Simulation summary

1. Lu₂Mn₃NiSi₄ (C222, orthorhombic): r2SCAN calculated VBM–CBM gap 0.0 eV
2. CsYTeSe (R3m), on the lattice of CsAcTeSe: TASK calculated VBM–CBM gap 3.2 eV
3. BaBeGeO₄ (Cm, monoclinic), in the BaBeSiO₄ lattice: DD-PBE0 calculated VBM–CBM gap 7.3 eV
4. NbTiC (P4/nmm, tetragonal): mBEEF calculated VBM–CBM gap 0.0 eV
5. La₄RuCu (Cmmm, orthorhombic): HSEsol calculated VBM–CBM gap 0.0 eV
6. NiAs-type magnesium sulphide: PBEsol calculated VBM–CBM gap 3.3 eV
7. InAl₃N₄ (P3m1, trigonal), at p = 8 GPa: LDA calculated VBM–CBM gap 1.5 eV
8. strontium hexafluoroplumbate(IV) (SrPbF₆) (P312, trigonal): LDA calculated VBM–CBM gap 3.7 eV
9. Ag₂VPO₆ (C2/m, monoclinic): r2SCAN calculated VBM–CBM gap 2.0 eV
10. Pb₃SnSe₃Te (R3m, rhombohedral), (0001)-plane biaxial strain: -1%: mTASK calculated VBM–CBM gap 1.2 eV
11. InAl₃P₂Sb₂ (Cm, monoclinic), (001)-plane biaxial strain: +2%: HSE06 calculated VBM–CBM gap 1.6 eV
12. GaBP₂ (R3m, rhombohedral), (0001)-plane biaxial strain: +1%: HSE06 calculated VBM–CBM gap 1.3 eV
13. Na2La2SeS3 (Cm): r2SCAN calculated VBM–CBM gap 2.8 eV
14. Mg₃CdHg₂S₆ (C2/m, monoclinic): HSE06 calculated VBM–CBM gap 2.4 eV
15. RhCuTe4 (P2/m), at 4 GPa: BLYP calculated VBM–CBM gap 0.0 eV
16. TiPtCu₄ (F4̄3m, cubic): r²SCAN+SOC calculated VBM–CBM gap 0.0 eV